Simulation summary

## FrRb2Au3Bi2 [R-3m], P substituting for Bi, 1 in 8
r2SCAN50 results
computed largest gap near EF: 3.532 eV
computed gap between the highest occupied and lowest unoccupied levels: 3.532 eV